Rb2UTe3 (C2/m) by r2SCAN+rVV10 => E_f -1.21 eV/atom
benzene I (C6H6) by r2SCAN+rVV10 => E_f -0.02 eV/atom
As1 Ge2 La6 S3 (C2/m) by r2SCAN+rVV10 => E_f -1.89 eV/atom
Cu1 Pt1 Si2 Y1 (P4/nmm) by r2SCAN => E_f -0.90 eV/atom
Sc6SbS5 (C2/m) by r2SCAN => E_f -1.89 eV/atom
At1 Au1 K2 (P21/m) by r2SCAN+rVV10 => E_f -0.84 eV/atom
ordered CoGa0.75Al0.25 (P4/mmm) by r2SCAN => E_f -0.28 eV/atom
Ga1 Rh3 (I4/mmm) by r2SCAN => E_f -0.35 eV/atom